Computed values

CoNiAl2 (space group P4/mmm); HSE12; calculated band gap 0.00 eV
rhombohedral V2PSe2 (space group R-3m); PBEsol+DMFT; largest lasting moment of a d shell in the paramagnet 0.501 μB; largest instantaneous moment of a d shell 1.926 μB; mass enhancement of the quasiparticles 1.498